First-principles data

Ti in P63/mmc, cleavage on the (10-11) plane, cut between atomic planes 1.86 Å apart; RPBE on rescaled r2SCAN geometries (remark: not checked against measurements; may be of another magnetic state; in r2SCAN the structure is unstable, or nearly so, even before it's strained); relaxed work of separation W_sep in the 1×1 surface cell (both surfaces combined): 3.54 J/m²; sum of the unrelaxed surface energies of the two cleavage faces (γ1 + γ2): 3.65 J/m²; σ_max of the rigid traction–separation curve (estimated at the r²SCAN peak position): 16.5 GPa
ZrN in Fm-3m, cleavage on the (110) plane, cut between atomic planes 1.62 Å apart, with Zr and N outermost on both sides; r2SCAN meta-GGA (remark: not checked against measurements; r2SCAN probably overstates the clean faces' magnetism); relaxed work of separation W_sep in the 1×1 surface cell (both surfaces combined): 5.48 J/m²; sum of the unrelaxed surface energies of the two cleavage faces (γ1 + γ2): 6.00 J/m²; maximum traction under rigid separation: 40.6 GPa; separation δ at maximum traction: 0.6 angstrom; rigid W_sep per broken bond: 1.39 eV
Cu (copper) in Fm3̄m, #225, (111) cleavage through a layer of substitutional S on Cu sites, 18.09 S per nm² or 1 per primitive cell of the plane, neutral cell, cut between atomic planes 2.06 Å apart; PBEsol on rescaled r2SCAN geometries (remark: not checked against measurements); Griffith work of fracture after relaxation (both fracture surfaces together): 1.069 J/m²
Mo (molybdenum) in Im3̄m, #229, (100) cleavage through a layer of substitutional W on Mo sites, 2.52 W per nm² or 1 per 4 primitive cells of the plane, neutral cell, cut between atomic planes 1.58 Å apart; PBEsol on rescaled r2SCAN geometries (remark: not checked against measurements; may be of another magnetic state); Griffith work of fracture after relaxation (both fracture surfaces together): 7.25 J/m²